DFT results

Pd3ZnIn2 [No. 123]
functional: r2SCAN
dip position in the reflection spectrum: 500 nm
reflectance R(λ_dip): 33 %